AlScLa2S6 (#14) by r²SCAN => static dielectric constant 21.8
chalcostibite copper antimony disulfide by r²SCAN and r²SCAN+rVV10 => static dielectric constant 23.0; vs lab value: static permittivity = 100 (295 K, at 10 GHz, along chain axis)
Na4MgSi2Se6 (C2) by r²SCAN => static dielectric constant 9.7
V6Fe4Mn3O24 (#2) by r²SCAN+U and HSE06 => static dielectric constant 13.8
AlMnGd3S7 (#173) by r²SCAN and HSE06 => static dielectric constant 16.4
HgAg2GeTe3S (#8) by r²SCAN and r²SCAN+rVV10 => static dielectric constant 16.4
Bi2LuO4I (#123) by r²SCAN => static dielectric constant 24.3
nickel titanate (#161) by r²SCAN+U and HSE06 => static dielectric constant 21.6; vs lab value: NiTiO3 (R-3): static permittivity = 18 (ceramic)
GaAgSiS4 (#82) by r²SCAN => static dielectric constant 8.2
Sr2Sc2B4O11 (#2) by r²SCAN => static dielectric constant 11.4
TaMgLaCaO6 (#7) by r²SCAN => static dielectric constant 23.9
arsenopyrite iron arsenic sulfide by r²SCAN => static dielectric constant 30.4